Calculated properties

Crystal	Symmetry	Case	Method	Remark	Result
Cu2CdGeSe4	Pc	-	HISS	-	calculated gap between filled and empty levels 1.326 eV
Sc₁₂SbAsSe₁₀	C2/m	-	PET-OMat-S (machine-learned potential)	-	volume 21 Å³/atom
BiMnCuSe₃(001) surface	P2₁/m	16.5 Å slab	r²SCAN+rVV10	not the ground state	ionization potential 5.3 eV
PdBaSiGe₂	I4mm	As at the Ge position (As_Ge), substitution level 1/10	SevenNet-0 (machine-learned potential)	-	substitution energy -0.2 eV